First-principles data

BaRhSnGe2 [I4mm]
functional: r²SCAN
bulk modulus B0: 80 GPa

Y2TeS [R-3m]
functional: r²SCAN+rVV10
Fermi-level DOS including spin-orbit effects: 0.27 per eV per atom

Ca3Ag3AsP2 [P-62m]
functional: r²SCAN
P 3p orbital occupancy per atom: 4.7
mean energy of the filled phosphorus 3p states measured from the Fermi level: -3.05 eV

V5Te8 [P-3m1]
functional: r²SCAN+rVV10
atomic volume: 25 Å3/atom

NbVNiRh [Pmmm]
functional: r²SCAN
Nb–Ni nearest-neighbor distance: 2.69 Å
V–Rh nearest-neighbor distance: 2.69 Å

Ba2LaInTe5 [Cmc21]
functional: r²SCAN+rVV10
Ba 5p orbital occupancy per atom: 6.0
centroid of the occupied Ba 5p PDOS (E_VBM = 0): -12.87 eV
La 5d orbital occupancy per atom: 1.9
La 4f orbital occupancy per atom: 0.2
centroid of the occupied La 4f PDOS (E_VBM = 0): -0.89 eV
In 5s orbital occupancy per atom: 1.1

YNiGe3 [Cmmm]
functional: r²SCAN
electric field gradient Vzz at Y: -1.29 ×10²¹ V/m²
EFG asymmetry parameter η at the Y site: 0.79
electric field gradient Vzz at Ni: -3.44 ×10²¹ V/m²
EFG asymmetry parameter η at the Ni site: 0.08
Ni quadrupolar coupling constant CQ (absolute value): 13.5 MHz
Ni NQR frequency ν_NQR (highest line): 6.74 MHz

K2Fe(CO3)(PO4) [P21/m]
functional: r²SCAN+U
magnetic moment: 0.0 μB per atom

Ca2Ni3PtAs4 [P-4m2]
functional: r²SCAN
DOS(EF): 0.50 per eV per atom

Ti6AlSb2 [P-62m]
functional: r²SCAN
L* (CIELAB colour): 74
a* (CIELAB colour): 3
CIE b*: -3
CIELAB chroma C*: 5

Mg8InGa2 [C2/m]
functional: r²SCAN
In 5s orbital occupancy per atom: 1.7
mean energy of the filled indium 5s states measured from the Fermi level: -5.88 eV
In 5p orbital occupancy per atom: 3.8
mean energy of the filled indium 5p states measured from the Fermi level: -2.50 eV
Ga 4s orbital occupancy per atom: 1.7
mean energy of the filled gallium 4s states measured from the Fermi level: -6.54 eV

Ba2OF2 [P42/mcm]
functional: r²SCAN
energy above the convex hull: 100 meV atom⁻¹
E_coh per atom: 5.25 eV per atom
mass per unit volume: 4.38 g cm⁻³

La3PSe6 [Cmc21]
functional: r²SCAN+rVV10
electric field gradient Vzz at P: -6.87 ×10²¹ V/m²
EFG asymmetry parameter η at the P site: 0.16

Li2Rh2GeO6 [C2/m]
functional: r²SCAN
effective mass of electrons at an angle of 8° to the crystallographic a axis: 1.6 m₀
conduction-band effective mass along b: 2.5 m₀
me* (8° from c*): 4.3 m₀

Ba2MgZrS5 [Cmc21]
functional: r²SCAN+rVV10
electric field gradient Vzz at Mg: 2.42 ×10²¹ V/m²
EFG asymmetry parameter η at the Mg site: 0.42
Mg quadrupolar coupling constant CQ (absolute value): 11.7 MHz
Mg NQR frequency ν_NQR (highest line): 3.39 MHz
electric field gradient Vzz at Zr: -8.14 ×10²¹ V/m²
EFG asymmetry parameter η at the Zr site: 0.54

Ba3Sn9Bi2 [Immm]
functional: r²SCAN
reflectance (λ = 450 nm): 65 %
reflectance (λ = 550 nm): 64 %
reflectance (λ = 633 nm): 64 %
reflectance (λ = 650 nm): 64 %

C20H18N4 [P-1]
functional: r²SCAN+rVV10
first-order pressure coefficient of the electronic gap: -103 meV/GPa
calculated volume deformation potential of the band gap aV: 1.27 eV
calculated aV (lowest direct gap): 0.96 eV
bulk modulus: 12.3 GPa

Pb3SnBr6Cl2 [C2/m]
functional: r²SCAN+rVV10
energy above the convex hull: 72 meV atom⁻¹
E_coh per atom: 3.06 eV per atom
mass per unit volume: 5.19 g cm⁻³
spin-orbit-corrected formation energy per atom: -0.963 eV per atom

Cd2(AsO4)F [C2/c]
functional: r²SCAN
electric field gradient Vzz at As: 1.52 ×10²¹ V/m²
EFG asymmetry parameter η at the As site: 0.75
As quadrupolar coupling constant CQ (absolute value): 11.4 MHz
As NQR frequency ν_NQR (highest line): 6.22 MHz
electric field gradient Vzz at F: 2.98 ×10²¹ V/m²
EFG asymmetry parameter η at the F site: 0.45

Ca2Zn6Sn [P-3m1]
functional: r²SCAN
Fermi-level DOS including spin-orbit effects: 0.32 per eV per atom

CsKAu2Se2 [Amm2]
functional: r²SCAN+rVV10 shifted to the HSE06 gap
n∞: 2.22
optical dielectric constant: 4.95
refractive index n (λ = 589 nm): 2.36
double refraction at long wavelengths: 0.381
birefringence value (Δn) at λ = 589 nm: 0.461
lowest photon energy with direct absorption coefficient α_dir ≥ 1 μm⁻¹: 3.24 eV

Sr2Ge2Bi [P4/mbm]
functional: r²SCAN+rVV10
mean Bader charge on strontium atoms: 1.35 e
mean Bader charge on germanium atoms: -1.07 e
mean Bader charge on bismuth atoms: -0.55 e

Y2NbPt9 [P4/mmm]
functional: r²SCAN
Nb–Pt nearest-neighbor distance: 2.76 Å
minimum Pt–Pt interatomic distance: 2.76 Å
Y–Pt nearest-neighbor distance: 2.87 Å

RbScVCl6 [P-31c]
functional: r²SCAN+U+rVV10
atomic volume: 29 Å3/atom